[phonons alone in r2SCAN, at 300 K] La2CdSi2 [P4/mbm, no. 127]: r2SCAN electron mean free path at 300 K = 4.8 nm
[r2SCAN+rVV10] LaPtSn [P-62m]: shear modulus of elasticity = 50 GPa, tensile modulus = 129 GPa
[r2SCAN+rVV10] Zr3SnO8 [P-43m, no. 215], (1 0 0) surface plane: specific surface energy = 1.82 J/m2
[GGA-PBEsol] Pd4Cu3Al2 [I4/mmm, no. 139]: ΔE_f = -0.54 eV atom⁻¹